Simulation summary

With HSE06, we obtain for the Si$_{\mathrm{Hf}}$-Si$_{\mathrm{Hf}}$ associate in baddeleyite-type hafnium oxide (remark: shallow levels aren't counted) a highest stable charge state of 1 e. With HSE06, we obtain for the Cl$_{\mathrm{C}}$-N$_{\mathrm{i}}$ associate in 4H-silicon carbide (remark: Cl_C–N_i(+2) is lower with its parts further apart; shallow levels aren't counted) a highest stable charge state of 2 e. With HSE06, we obtain for F$_{\mathrm{i}}$ in hexagonal gallium nitride (remark: F_i can rearrange into a lower defect; shallow levels aren't counted) a highest stable charge state of 1 e and a lowest stable net charge of -1 e. Calculations on the Be$_{\mathrm{C}}$-O$_{\mathrm{C}}$ associate in diamond (carbon) with HSE06 (remark: shallow levels aren't counted) yield a highest stable charge state of 1 e and a lowest stable net charge of -2 e.